ZrMoNi₂Si₄ [P4mm] was studied in PBEsol+SOC, where its D(E) averaged from about 0.2 eV below to about 0.2 eV above E_F equals 0.726 states/eV per atom. Within RPA@r²SCAN, V2Al [Cmcm] (remark: doubtful: it includes the strain energy of another functional's geometry) is found to have a total energy with respect to the I4/mmm structure of 23.22 meV per atom. Within LDA, ScTiPbN [P3̄m1] is found to have a D(E) averaged from about 0.2 eV below to about 0.2 eV above E_F of 0.473 states/eV per atom. Within HSE06, Ba₂LaRuO₆ [P1̄] is found to have a net spin moment of 0.30 μ_B/atom.